{"formula": "BN", "sg": "F-43m, no. 216", "case": "complex of the N vacancy and the B vacancy, charge +2, spin 1, about C3v symmetry, nucleus: B with 4 N at 1.56 to 1.57 Å, 2.9 Å from the atom with the most spin, mean of 3 alike", "xc": "HSE", "nuclear quadrupole coupling constant of ¹¹B [MHz]": 0.09, "atomic spin population (Voronoi partitioning) [electrons]": -0.002, "l = 1 component of the spin population in the atom's PAW sphere [electrons]": -0.001}